First-principles data

ωB97M-V/SMD//B3LYP-D4 with no outer waters predicts that aqueous [Al(C2H5O7P2)(H2O)4] (octahedral, singlet, ligand bound by 2 phosphoryl O, protonated at alcohol O and phosphoryl O; ligand, in any protonation state: 1-hydroxyethane-1,1-diphosphonate) has a lowest Wiberg bond order from Al to the ligand's phosphoryl O of 0.45, a highest Wiberg bond order from Al to the ligand's phosphoryl O of 0.48, a lowest Al–OH2 Wiberg bond index of 0.34 and a highest WBI among the Al–H2O bonds of 0.37.